1. wurtzite GaN [P63mc], P on N's site, charge +1, spin 1/2, about C1 symmetry, nucleus: Ga with 3 N at 1.91 to 1.93 Å and 1 P at 2.25 Å, 2.25 Å from the atom with the most spin: HSE06 (remark: the isotropic part lacks core polarization) ⁶⁹Ga principal hyperfine coupling constant (smallest in magnitude) -52.6 MHz, intermediate-magnitude principal value of the ⁶⁹Ga hyperfine tensor -90.3 MHz, ⁶⁹Ga A-tensor eigenvalue of largest magnitude -92.2 MHz